Compound & Symmetry & Theory & Remark & Result \\
\hline
NiTiTe4 & P2/m & r2SCAN+rVV10 & - & formation energy -0.40 eV per atom \\
SrFeSi2O6 & P21/c & r2SCAN+U & - & density 4.15 g/cm³; energy above competing phases -3 meV/atom \\
Ta12Mn12C5 & Imm2 & r²SCAN & the magnetic order is undecided & magnetic moment 0.38 μB per atom \\
Cu2Au2TiO4 & R-3m & r2SCAN+U & the magnetic order is undecided & magnetic moment 0.00 μB per atom \\